DFT results

Within B2GP-PLYP-D3(BJ)//ωB97X-D3(BJ), the gas-phase dissociative electron attachment e⁻ + Ga(C5Me5)Me → Ga(C5Me5) + CH3⁻ (remark: not checked against measurements) is found to have a reaction threshold energy from thermochemistry at 0 K of 0.37 eV.
the gas-phase dissociative electron attachment e⁻ + AlBr3(CO) → AlBr2(CO)⁻ (as loosely held pieces) + Br was studied in r2SCAN-D4//ωB97X-D3(BJ) (remark: not checked against measurements), where its reaction threshold energy from thermochemistry at 0 K equals 2.35 eV.
CN⁻ formation from gaseous HC3N by electron-induced ion-pair dissociation, leaving C2H⁺ (parent molecule: cyanoacetylene) was studied in CCSD(T)//ωB97X-D3(BJ) (remark: not checked against measurements), where its reaction threshold energy from thermochemistry at 0 K equals 14.22 eV.
Within r2SCAN-D4//ωB97X-D3(BJ), the gas-phase dissociative ionization e⁻ + BEtCl → BCl + C2H5⁺ + 2 e⁻ (remark: not checked against measurements) is found to have a reaction threshold energy from thermochemistry at 0 K of 11.10 eV.
dissociative electron ionisation of isolated Si(CF3)4 (products: Si(CF3)3, CF3⁺, 2 e⁻) was studied in ωB97M-V//ωB97X-D3(BJ) (remark: not checked against measurements), where its reaction threshold energy from thermochemistry at 0 K equals 12.56 eV.
Within r2SCAN-D4//ωB97X-D3(BJ), the gas-phase dissociative ionization e⁻ + HfCl3(OSiMe3) → HfCl3 + OSiMe3⁺ (rearranged) + 2 e⁻ (remark: not checked against measurements) is found to have a reaction threshold energy from thermochemistry at 0 K of 12.16 eV.
Within CCSD(T)//ωB97X-D3(BJ), the gas-phase ion-pair formation e⁻ + AlHMe2 → AlHMe⁺ + CH3⁻ + e⁻ (remark: not checked against measurements) is found to have a reaction threshold energy from thermochemistry at 0 K of 10.06 eV.
the gas-phase ion-pair formation e⁻ + Ru(C2Me2)(CO)3 → Ru(C2Me2)(CO)2⁻ + CO⁺ + e⁻ (C2Me2: 2-butyne) was studied in r2SCAN-D4//ωB97X-D3(BJ) (remark: not checked against measurements), where its reaction threshold energy from thermochemistry at 0 K equals 14.14 eV.
Within PBE0-D3(BJ)//ωB97X-D3(BJ), the gas-phase dissociative ionization e⁻ + Hf(MeCp)(NMe2) → Hf(NMe2)⁺ + MeCp + 2 e⁻ (remark: not checked against measurements; a ground state's spin is unsure) is found to have a reaction threshold energy from thermochemistry at 0 K of 10.00 eV.
Within r2SCAN-D4//ωB97X-D3(BJ), OAc⁻ formation from gaseous Rh(NH2)(OAc)2 by electron-induced ion-pair dissociation, leaving Rh(NH2)(OAc)⁺ (remark: not checked against measurements) is found to have a reaction threshold energy from thermochemistry at 0 K of 8.07 eV.
the dissociative attachment process e + SbOBr → Br⁻ + SbO in the gas phase was studied in B2GP-PLYP-D3(BJ)//ωB97X-D3(BJ) (remark: not checked against measurements), where its reaction threshold energy from thermochemistry at 0 K equals -0.41 eV.
the gas-phase dissociative ionization e⁻ + SnF3(NH2) → SnF3 + NH2⁺ + 2 e⁻ was studied in r2SCAN-D4//ωB97X-D3(BJ) (remark: not checked against measurements), where its reaction threshold energy from thermochemistry at 0 K equals 13.94 eV.
Within PBE0-D3(BJ)//ωB97X-D3(BJ), gas-phase dissociative attachment (e + Rh(C2H4)2 → C2H4 + Rh(C2H4)⁻) (remark: not checked against measurements) is found to have a reaction threshold energy from thermochemistry at 0 K of 1.05 eV.
Within ωB97M-V//ωB97X-D3(BJ), the gas-phase dissociative electron attachment e⁻ + SnMe3(GeH3) → SnMe3 + GeH3⁻ (remark: not checked against measurements) is found to have a reaction threshold energy from thermochemistry at 0 K of 1.13 eV.
the gas-phase electron-impact dissociative ionization PtOBr2 + e⁻ → O⁺ + PtBr2 + 2e⁻ was studied in CCSD(T)//ωB97X-D3(BJ) (remark: not checked against measurements; a ground state's spin is unsure), where its reaction threshold energy from thermochemistry at 0 K equals 16.02 eV.
Within r2SCAN-D4//ωB97X-D3(BJ), the gas-phase dissociative ionization e⁻ + Me2S → SMe⁺ + CH3 + 2 e⁻ (parent molecule: dimethyl sulfide) (remark: not checked against measurements) is found to have a reaction threshold energy from thermochemistry at 0 K of 11.93 eV.